formula	system	functional	remark	result
Mo(110) with 3.6×10¹⁴ cm⁻² F adsorbed on the terrace	etch step *MoO + *F → MoOF(g) (the Mo is an adatom, and takes F from the terrace), surface unit cell of 1.12 nm²	RPBE//r²SCAN+rVV10	not checked against measurements; the open-shell product is less sure	ΔE_rxn (to separated products) 3.67 eV; desorption energy of the gaseous reaction product 4.04 eV; energy to desorb the gaseous product from its lowest-energy adsorbed form found 4.49 eV
aluminum nitride (AlN)	O at the N position complexed with Ga at the Al position, charge -1, atom: O with 3 Al at 1.76 to 1.83 Å, part of the defect	r²SCAN ΔSCF	such values missed their lab check	O 1s core-level shift with respect to O_N in the +1 charge state -3.29 eV; initial-state contribution to the O 1s core-level shift relative to substitutional O on the N site in charge state +1 -3.32 eV; final-state contribution to the O 1s core-level shift relative to O on the N site in charge state +1 0.03 eV
(101) facet of SiO2 (α-cristobalite) terminated by NH2 at an areal density of 4.9 nm⁻²	band of the Si-N stretch of NH2 bonded to Hf and Si (mixed with the motion of the slab's own bonds; 2 modes per cell) at the reacting site after the step N-H* + HfCl4 → N-HfCl3* + HCl, 1.6 nm² supercell	r²SCAN+rVV10	one of several forms of this termination; the product may have lower forms	mean length of the bonds involved in the stretch 1.740 Å; longitudinal Cartesian force constant between the bonded atoms 18.2 eV/Å²; fraction of the band's vibrational character from the assigned motion 66 %
low-density a-InGaZnO4 model with ρ = 5.24 g·cm⁻³	O atom (neighbours Ga at 1.85 Å (which has 4 O), In at 2.07 Å (5 O), Zn at 2.07 Å (5 O)), sample 2, generated by quenching, no defect introduced	r²SCAN	not checked against measurements; a learned potential made the glass	initial-state O 1s core-level shift (CLS) from the mean O binding energy in the defect-free film -0.28 eV
aminated monoclinic HfO2(001), with 3.8 bridging NH2 and 3.8 bridging OH per nm², after replacing 3.8 NH2 per nm² by Br	surface unit cell of 1.05 nm²	r²SCAN+rVV10	the starting surface has a lower form	mean Bader charge before modification of surface Hf bonded to 1 Br of the added atoms 2.66 e; avg. Bader partial charge, surface Hf carrying 1 added Br, after modification 2.65 e; starting mean length of the surviving Hf–O back bonds at surface Hf to which 1 added Br will be bonded 2.086 Å; mean Hf–O back-bond length after modification, intact back bonds of surface Hf bonded to 1 added Br 2.105 Å
H2* dissociation to 2 H* on Ru(0001)	-	optB88-vdW//rev-vdW-DF2	not checked against measurements	surface reaction energy ΔE, each adsorbate in its own cell -0.67 eV
freestanding Hf0.5Zr0.5O2 membrane with (111) faces and 8 cation layers, derived from the polar oIII polymorph (Pca2_1)	polarization along the c axis, alternating Hf/Zr layers, coverage of 4 H2O per 45 Å² on each surface	r²SCAN+rVV10	not checked against measurements; some molecules are loosely bound and turn easily; sensitive to the arrangement of H; the k-mesh can miss a band edge	ionization energy at the positive polar face 3.29 eV; IP (P⁻ surface) 7.63 eV; electron affinity χ of the positively poled surface 1.10 eV; EA of the negatively polarized surface 5.43 eV; computed energy gap (counting any surface states) 2.20 eV
second transition state in the aqueous cleavage of the Si-O bond of Si(CH3)(OH)2-OSiH3 (a cluster model of a low-k organosilicate) by HF with H3O⁺	3 further explicit waters, etchant at 1 mol/L, its parts already together, associative path; at this point: H transfer	B3LYP-D4/C-PCM	-	Si(central)–O(leaving) bond length 1.852 Å; imaginary frequency (absolute value) 556 cm⁻¹